optB88-vdW//rev-vdW-DF2 gives the loss of one H atom from adsorbed CH3CH2O to the Co(0001) surface, leaving CH3CHO* and H* (remark: the same calculation in rev-vdW-DF2 missed its lab check) an energy barrier for the surface reaction from the adsorbed initial state of 0.95 eV.
r2SCAN+rVV10//rev-vdW-DF2 gives the dissociation of an adsorbed C6 chain into CCCCC* and C* on the Ru(10-15) surface (chain-C6: a chain of bare carbon atoms) (remark: the same calculation in rev-vdW-DF2 missed its lab check) an energy barrier for the surface reaction from the adsorbed initial state of 1.22 eV.
r2SCAN+rVV10//rev-vdW-DF2 predicts that CH2N* → CH2* + N* on the Si-terminated (10-11) surface of hexagonal MoSi2 (remark: the same calculation in rev-vdW-DF2 missed its lab check) has an energy barrier for the surface reaction from the adsorbed initial state of 1.12 eV.
RPBE//rev-vdW-DF2 predicts that SiH3N(CH3)2_ads → SiH2N(CH3)2_ads + H_ads on silicon-terminated tetragonal WSi2(112) (remark: the saddle has no imaginary mode on a rigid slab) has an energy barrier for the surface reaction from the adsorbed initial state of 0.39 eV and an energy of the activated complex relative to the reactant in the gas phase of 0.15 eV.